| Compound | Symmetry | Method | Calculated band gap [eV] | lab value |
|---|---|---|---|---|
| Hf5TiO12 | P1 | HSE06 | 5.39 | - |
| BaTi3Bi5 | P6/mmm | r²SCAN+rVV10 | 0.00 | - |
| yttrium scandate | Ibca | HSE06 | 5.64 | YScO3 (phase not stated): band gap 5.8 eV (film, co-sputtered on Ge) |
| Sr15Cu32ScO31N | Pmm2 | B3LYP | 3.27 | - |
| In3SbS2 | Pmn21 | HSE06 | 0.00 | - |
| B3Se2S | C2/m | HSE06 | 3.40 | - |
| La2WO6 | I41/acd | HSE06 | 4.58 | - |
| MnCoNiGa | P42/mmc | r²SCAN | 0.00 | - |